DFT results

compound, space group, case, theory, remark, result
Ba3SrAu2O4Cl2, #8, -, DFT (r2SCAN), -, lowest optical phonon at the zone centre (negative if imaginary) 41.16 cm⁻¹; mean electronic relative permittivity 3.502; long-wavelength refractive index (mean over directions) 1.871
Cd5SnS4Se2, #164, -, SOGGA, -, bulk modulus 78 GPa
La2CF2, P-3m1, -, hybrid DFT (HSE06), -, computed band gap 1.60 eV
Pt2CuZn, #65, -, DFT (r2SCAN), -, volume 13.8 Å³/atom
Ge3ScGaTe6, #160, -, r2SCAN+rVV10, -, density of states within about 0.4 eV of the Fermi level 0.313 states/eV per atom
V3RuN, #221, -, HSE12s, -, density of states within about 0.2 eV of the Fermi level 0.642 states/eV per atom
ZrTiSnTe6, #156, -, r2SCAN+rVV10, -, density of states within about 0.2 eV of the Fermi level 0.344 states/eV per atom
HfAuGa, F-43m, +1% biaxial strain in the (001) plane, PBEsol on HSE06 bands + SOC, -, "electron mobility at 300 K (mean over directions) 309.5 cm²/(V s); electron mobility at 300 K (in the strained plane, on average) 357.5 cm²/(V s); electron mobility at 300 K (normal to the strained plane) 213.5 cm²/(V s); hole mobility at 300 K (mean over directions) 91.53 cm²/(V s); hole mobility at 300 K (in the strained plane, on average) 86.92 cm²/(V s); hole mobility at 300 K (normal to the strained plane) 100.8 cm²/(V s)"
ZrSiC2, #156, -2.4% biaxial strain in the (0001) plane, hybrid DFT (HSE06), -, computed smallest direct gap 0.997 eV
BeCuAgSnTe4, #82, -, HISS+SOC, -, computed band gap 0.93 eV
K2NiCl4, #123, -, DFT-LDA, -, shear modulus (Hill average) 11.80 GPa; Young's modulus (Hill average) 29.62 GPa; elastic constant C11 40.28 GPa; elastic constant C12 6.34 GPa; elastic constant C13 13.71 GPa
YNiZn4, #160, -, DFT (PBEsol), doubtful: the cell is unstable against strain in DFT, elastic constant C11 127.7 GPa; elastic constant C12 98.24 GPa; elastic constant C13 70.82 GPa; elastic constant C33 178.4 GPa; elastic constant C44 2.98 GPa
TaS, #187, -, rSCAN, -, density of states within about 0.2 eV of the Fermi level 0.583 states/eV per atom; mean Fermi velocity 6.602 10⁵ m/s
GaO, #139, -, DFT (PBEsol), -, volume 13.7 Å³/atom
Nb4Ni, Fmmm, at 12 GPa, DFT-LDA, -, density of states within about 0.2 eV of the Fermi level 0.919 states/eV per atom
HfZr2Ru3Fe3Si3, Imm2, -, DFT (PBEsol), doubtful: the gap is so narrow that the bands may be inverted, hole mass (harmonic mean over directions) 0.200 m_e
ScMnAsO, #129, +1% biaxial strain in the (001) plane, rVV10, -, magnetic moment 0.40 μB/atom
Al3PSb2, #156, -0.8% uniaxial strain along [0001], PET-OMAD-S (machine-learned potential), -, volume 25.9 Å³/atom
Ti2V3Pd, #166, -, MACE-MPA-0 (machine-learned potential), -, volume 15.1 Å³/atom
RbBH4, F-43m, on the lattice of CsBH4, DSH, -, computed smallest direct gap 9.688 eV
GaB4P4Sb, #82, -, hybrid DFT (HSE06), -, computed band gap 1.69 eV
CsRb3TeSe, #24, -, r2SCAN+D3(BJ)-ATM, -, hole mass (harmonic mean over directions) 2.174 m_e; highest zone-centre vibration of the computed cell 101.2 cm⁻¹; energy of mixing from CsRb3Te2 and CsRb3Se2 in the P-4m2 structure 5.473 meV/atom
RbKZn2F6, #225, -, DFT (r2SCAN), -, mean lattice thermal conductivity at 300 K 2.834 W/(m K); mean lattice thermal conductivity at 300 K with a single isotope of each element 2.843 W/(m K)
Rb2Zn2PAs, P-6m2, on the lattice of K2Zn2PAs, hybrid DFT (HSE06), -, computed smallest direct gap 1.560 eV